First-principles data

At the rev-vdW-DF2//r²SCAN+rVV10 level, the reaction Ru(cymene)(chd) → C16H21Ru* + H* (by C-H scission; Ru(cymene)(chd) = (1,3-cyclohexadiene)(p-cymene)ruthenium) at a full inhibitor layer of bis(dimethylamino)dimethylsilane (bound by SiMe2(NMe2)2 → SiC6H17N2* + ½ H2; 1.9 per nm²), less one molecule per cell, on Ru (0001), bare (in-plane cell area 1.57 nm²) (remark: not checked against measurements; a spectator ligand has slipped on or left its metal) shows a reaction energy (from the separated reactants to the adsorbed products) of -1.38 eV.
At the optB88-vdW//rev-vdW-DF2 level, the surface reaction Mo(CH2CHCHCH2)_ads → Mo(CH2CHCCH2)_ads + H_ads on single-crystal Mo(110) (remark: this method puts whole depositions too far uphill; a bond is so stretched that an adsorbate may be little more than its pieces) shows a reaction energy (each species adsorbed separately) of -0.14 eV.